{"compound": "LaYTa2O8", "space_group": "P2", "system": "biaxial ε∥ = +2%, (010) plane", "method": "PBE0@PBE", "calculated band gap [eV]": 6.58}
{"compound": "cubic indium nitride", "method": "HSE06", "calculated band gap [eV]": 0.36, "observed": "band gap 0.61 eV (zincblende, direct)"}